Computed values

vdW-DF-C09 gives a (110)-oriented VAgAl2 surface (space group P4/mmm) (5.8 Å thick film) (remark: doubtful) a work function of 4.11 eV.
HSE06 predicts that the (001) surface of rock-salt YS (space group Fm-3m) (8.2 Å film) (remark: doubtful) has a work function of 2.11 eV.
r2SCAN gives a (100)-oriented MgPdGa surface (space group I4mm) (8.1 Å thick film) a work function of 3.83 eV.
HSE12 predicts that a (001)-oriented slab of Pt6Cu5Sb (≈12-Å-thick layer with the outermost Cu substituted by Ag, indices in the ordered crystal's lattice basis) has a work function of 4.81 eV.
HISS predicts that a (11-20) film of GdB2 (about 8 Å thick) has a work function of 2.87 eV.
HSE06 predicts that the (100) surface of AuCu2NiSn2 (space group C2/m) (13.0 Å film) has a work function of 4.53 eV.
r2SCAN predicts that a (11-20)-oriented Hf3NbN4 surface (space group R-3m) (7.9 Å thick film) has a work function of 3.64 eV.
r2SCAN predicts that a (001)-oriented YCu4 surface (space group I4/mmm) (4.4 Å thick film) has a work function of 3.26 eV.
HSE12s gives a (100)-oriented ZrInTe surface (space group I4/mmm) (4.0 Å thick film) a work function of 4.23 eV.
optB88-vdW gives the (110) surface of Sr2In3Bi2 (space group C2/m) (4.7 Å film) a work function of 2.87 eV.
r2SCAN gives a (001)-oriented CaPtGe surface (space group P2_1/c) (3.5 Å thick film) a work function of 3.55 eV.
r2SCAN+SOC gives the (0001) surface of MgAg3 (space group P63/mmc) (9.5 Å film) a work function of 4.31 eV.
r2SCAN predicts that a (101)-oriented Ag2Cu3 surface (space group P4/mmm) (8.3 Å thick film) has a work function of 4.30 eV.
PBEsol predicts that a (11-20)-oriented V2Ru3Ge2 surface (space group R3m) (6.2 Å thick film) has a work function of 4.60 eV.
rev-vdW-DF2 gives a (111)-oriented slab of Ir3Rh (film thickness ~9 Å) a work function of 5.77 eV.
HSE12s gives a (001)-oriented slab of Fe2Pd8Au (≈12-Å-thick layer with the outermost Pd substituted by Cu, indices in the ordered crystal's lattice basis) a work function of 4.35 eV.